Calculated properties

Task: estimate the HSE06 result for CoPS in Pmn21.
Answer: theoretical electronic band gap 1.17 eV
When CoPS (pyrite-type derivative, tetragonal) is measured, the band gap is 0.4 eV (298 K).

Task: estimate the rev-vdW-DF2 result for Ba<sub>3</sub>GeSeS<sub>4</sub> in #160.
Answer: theoretical electronic band gap 2.25 eV